Simulation summary

gallium aluminum nitride (GaAl2N3), slab model of the (010) surface, approx. thickness: 14 Å, orientation: {110} (parent cubic basis), substitution: In for outermost Al
functional: revTPSS
calculated smallest direct gap: 0.326 eV

Sc5N4P (001) (I4/m, no. 87), 9.5 Å thick film
functional: GGA-PBE
work function: 4.05 eV